trigonal HfAsI [P3m1] by PET-OMAD-S+D3(BJ) (machine-learned potential) -> GH 26.35 GPa, Hill-averaged Young's modulus 63.80 GPa, elastic stiffness c11 92.95 GPa, elastic stiffness c12 22.53 GPa, elastic stiffness c13 13.54 GPa, elastic stiffness c33 57.14 GPa
rhombohedral Co₁₇Th₂, -3% uniaxial strain along [11-20] by PBEsol -> unit-cell parameter a 8.260 angstrom, cell parameter along the c axis 12.08 angstrom, theoretical density 10.46 g/cm³, average nearest-neighbor distance 2.385 angstrom, smallest first-neighbour distance of cobalt 2.318 angstrom, longest Co bond length in the first coordination shell 2.984 angstrom